fluorine-terminated silicon (110) with one Si-F bond per top-layer atom, etch step (*Si)SiF3 → *SiF + SiF2(g) (SiF2 leaving; once the site has reacted with 2 F2), A_cell = 1.25 nm² by HSE06-D3(BJ)//r²SCAN+rVV10 (remark: its k-points omit Γ, so the gap may be too wide) => calculated initial thin-slab band gap including surface states 2.46 eV, vacuum-aligned HOMO level of the starting slab -7.43 eV, slab LUMO energy vs. vacuum before the reaction step -4.97 eV, calculated energy gap Eg of the thin slab with its surface states at the transition state 2.39 eV
SiO₂(101) surface in the α-cristobalite phase with a silanol number of 4.9 OH/nm² (single silanols), etch step (*O)3SiF + H2S(g) → (*O)2SiF(SH) + *OH (H2S breaking the Si-O back bond), A_cell = 1.63 nm² by HSE06-D3(BJ)//r²SCAN+rVV10 => calculated initial thin-slab band gap including surface states 7.76 eV, vacuum-aligned HOMO level of the starting slab -9.13 eV, slab LUMO energy vs. vacuum before the reaction step -1.37 eV, calculated energy gap Eg of the thin slab with its surface states at the transition state 6.08 eV, calculated band gap of the thin slab with adsorbed products, including surface states 6.57 eV
a-Si₃N₄ surface model with 4.3 NH₂ sites and 4.3 NH sites per nm², etch step (*N)2(*NH)Si(NH2) + HF(g) + HF(g) → (*N)(*NH)SiF(NH2) + *NH + HF(g) (HF breaking the Si-N back bond (to *N), with a second HF as the proton's relay), reacting Si initially has N nearest neighbors at 1.71, 1.71, 1.81 and 1.85 Å and loses its bond to the one at 1.81 Å, 1.16 nm² cell by r²SCAN+rVV10 (remark: one patch of a glass that a learned potential made; one site of one small amorphous model; the surface is metastable, as it has a lower form) => calculated initial thin-slab band gap including surface states 3.74 eV